Computed values

When AlYO3 (P21/m) is calculated with HSE (remark: without LO-TO splitting), the top zone-centre optical mode is 777 cm⁻¹. When ordered FrMg0.5Zn0.5I3 (P-3m1) is calculated with optB88-vdW, the conduction-band effective mass is 0.61 mₑ. We ran HSE on ZrHf2O6 (Cm) and found that its calculated direct band gap is 5.828 eV. We ran LDA on K2FeGeTe4 (I-42m) and found that its mean atomic volume is 29.2 A^3/atom. When rutile SnO2 (P42/mnm) (+2.4% uniaxial strain along [100], other dimensions held) is calculated with optB88-vdW, the E_strained − E_unstrained is 4.419 meV/atom and the longitudinal stress in uniaxial tension (+) or compression (−) is 4.524 GPa. When Ti3MoCuNi (I4/mmm) is calculated with AM05 (remark: doubtful: it includes the strain energy of another functional's geometry), the formation energy is -0.18 eV atom⁻¹. We ran LAK on LiCu3 (Pm-3m) (+1.2% [110]/[001] shear strain) (remark: doubtful) and found that its average Fermi velocity is 7.883 10⁵ m/s. When Ga3AlNAs3 (Cm) is calculated with MACE-MPA-0 (machine-learned potential), the mean atomic volume is 20.1 A^3/atom. When TiCoBi (F-43m) is calculated with PET-OMAD-S (machine-learned potential), the modulus of rigidity (Hill average) is 55.09 GPa, the Hill Young's modulus E_H is 145.0 GPa, the elastic stiffness coefficient c11 is 239.2 GPa, the elastic stiffness coefficient c12 is 77.58 GPa, the elastic stiffness coefficient c44 is 42.43 GPa and the ν (Hill average) is 0.316. We ran GGA-PBEsol on ordered In0.5Ga0.5Al2N2P (Cm) and found that its calculated E_gap is 0.00 eV. When Y5Si (C2/m) is calculated with r²SCAN, the lowest Γ-point phonon frequency excluding acoustic modes (imaginary reported as negative) is 30.34 cm⁻¹. We ran WC on BeZnTe2 (P-4m2) and found that its calculated direct band gap is 1.962 eV.